Fe6Co (R-3m), (02-27) surface by DFT (r2SCAN) -> surface energy 2.57 J/m2